Simulation summary

Calculations on K3NaGa6 (I4mm) with r2SCAN meta-GGA yield a computed electronic band gap of 0.71 eV. With HSEsol, we obtain for Mg3STe2 (C2/m) a computed electronic band gap of 1.09 eV. In experiments on bulk SiC (4H, P63mc), the band gap is 3.26 eV (indirect). With r2SCAN meta-GGA, we obtain for the (10-10) 4H-SiC surface (P63mc, #186) (5.4 Å film, hydrogen-capped) a computed electronic band gap of 3.59 eV. Calculations on a (10-10) thin film of titanium sulfide TiS (about 8 Å thick, with O for the outermost S) with HSE06 hybrid DFT yield a computed electronic band gap of 0.00 eV.